Calculated properties

Task: estimate the SevenNet-l3i5 (machine-learned potential) result for Bi₂PbSnO₆ (space group R3̄).
Answer: ΔH_f -1.28 eV per atom

Task: estimate the HSE06 result for a 2D form of Si₃H (in-plane ε_xx = ε_yy = +2%).
Answer: ionization energy 5.16 eV

Q: What does PBEsol give for rock-salt InN (space group Fm3̄m) (cell parameters taken from ScN)?
A: The VRH Poisson's ratio is 0.295, the longitudinal wave velocity of the polycrystalline aggregate is 7.169 km/s, the transverse sound velocity v_t of the polycrystalline aggregate is 3.866 km/s and the θ_D from the mean sound velocity is 574.6 K.
In the lab, unstrained InN (wurtzite, P63mc) shows a Debye temperature of 660 K (calorimetric, calorimetry).

Q: What does PBE give for DyMn₂CoGe₂ (space group P6/mmm)?
A: The volume is 15.8 Å³/atom.